Nb<sub>10</sub>Mo (space group C2/m); r²SCAN; average DOS within approximately ±0.4 eV of the Fermi level: 1.259 states/eV per atom
La<sub>4</sub>GeAs<sub>2</sub> (space group I-42d), P incorporated on the As sublattice (PAs), sublattice concentration 1/8; PBEsol; average DOS within approximately ±0.4 eV of the Fermi level: 0.778 states/eV per atom
V2CuPtPd12 (space group I4/mmm); r²SCAN; average DOS within approximately ±0.4 eV of the Fermi level: 0.934 states/eV per atom
L12 VPd<sub>3</sub>, Mo incorporated on the Pd sublattice (Mo<sub>Pd</sub>), sublattice concentration 1/24; r²SCAN (remark: doubtful); average DOS within approximately ±0.4 eV of the Fermi level: 0.960 states/eV per atom; spin polarization near E<sub>F</sub>: 45.98 %; cell spin magnetic moment: 11.67 μB; highest spin moment of any atom: 1.849 μB
Zr<sub>3</sub>NbC<sub>4</sub> (space group Cmmm), B incorporated on the C sublattice (BC) (next to 2 Nb and 4 Zr), 12.5% B substitution; r²SCAN; average DOS within approximately ±0.4 eV of the Fermi level: 0.186 states/eV per atom
Ag15In4Bi (space group P4/mmm), neutral In vacancy (site 1 of 2), 40-atom cell; r²SCAN; average DOS within approximately ±0.4 eV of the Fermi level: 0.295 states/eV per atom
Ni3Cu3Al2 (space group R3m); PBEsol; average DOS within approximately ±0.4 eV of the Fermi level: 0.538 states/eV per atom
CrB-type zirconium monosilicide, Cd incorporated on the Zr sublattice (CdZr), 8.33% Cd substitution; r²SCAN+SOC; average DOS within approximately ±0.4 eV of the Fermi level: 0.368 states/eV per atom
Zr<sub>4</sub>BN<sub>2</sub> (space group Cmcm); HSE06; average DOS within approximately ±0.4 eV of the Fermi level: 0.297 states/eV per atom
PtNi<sub>14</sub>Cu (space group Amm2), neutral vacancy on the Ni sublattice (VNi) (site 5 of 7), 48-site supercell; PBEsol; average DOS within approximately ±0.4 eV of the Fermi level: 1.530 states/eV per atom; spin polarization near E<sub>F</sub>: -60.82 %; cell spin magnetic moment: 25.93 μB; highest spin moment of any atom: 0.725 μB
MgFe<sub>2</sub> (space group Fd-3m); PBEsol; average DOS within approximately ±0.4 eV of the Fermi level: 0.980 states/eV per atom; spin polarization near E<sub>F</sub>: -17.14 %; highest spin moment of any atom: 1.641 μB
Ta<sub>4</sub>Ga<sub>2</sub>N (space group Pbam), neutral vacancy on the Ga sublattice (VGa), 28-site supercell; r²SCAN+SOC; average DOS within approximately ±0.4 eV of the Fermi level: 0.440 states/eV per atom
Ti<sub>4</sub>Cu<sub>3</sub>Ag<sub>3</sub> (space group Amm2); HSE06 (remark: not the ground state); average DOS within approximately ±0.4 eV of the Fermi level: 0.455 states/eV per atom; spin polarization near E<sub>F</sub>: -1.55 %; highest spin moment of any atom: 0.893 μB
Pd<sub>2</sub>AuZn (space group P4/mmm); SG4; average DOS within approximately ±0.4 eV of the Fermi level: 0.290 states/eV per atom
Ir5GaAl4 (space group P4/mmm), neutral Ga-on-Ir antisite (site 1 of 3), 40-atom cell; r²SCAN+D3(BJ)-ATM; average DOS within approximately ±0.4 eV of the Fermi level: 0.345 states/eV per atom
tetragonal Ru2La2NaCs3O12 (space group P-4m2); r²SCAN; average DOS within approximately ±0.4 eV of the Fermi level: 0.539 states/eV per atom; mixing energy relative to Cs<sub>2</sub>LaRuO<sub>6</sub> and Na<sub>2</sub>LaRuO<sub>6</sub> in the Fm-3m structure: 1.750 meV/atom